{"compound": "vacuum-separated Hf₀.₅Zr₀.₅O₂ (111) slab containing 5 cation planes and constructed from the non-centrosymmetric orthorhombic structure (space group Pca2_1)", "system": "polar c axis, alternate Hf and Zr layers, O-rich positive face and O-poor negative face, 1 O²⁻ added and 1 O²⁻ removed respectively per 45 Å² cell", "method": "one-shot HSE06 on r²SCAN+rVV10 orbitals and geometries", "remark": "not checked against measurements; the k-mesh can miss a band edge", "ionisation energy of the positively polarised face [eV]": 6.88, "ionisation energy I of the surface with negative bound charge [eV]": 6.61, "EA of the positively polarized surface [eV]": 1.85, "calculated band gap (counting any surface states) [eV]": 5.0}